First-principles data

bare GaAs(111)B-(2×2), reaction Al(CH3)3(g) → Al(CH3)2* + CH3* (dissociative adsorption) at two atoms of one trimer (bare As and bare As), 1.66 nm² cell by r²SCAN+rVV10 → Al-As distance at the transition state (a bond that the reaction forms) 2.60 Å, C-As distance at the transition state (a bond that the reaction forms) 2.22 Å, Al-C distance at the transition state (a bond that the reaction breaks) 2.32 Å, lower bound on the transition state's imaginary frequency 169 cm-1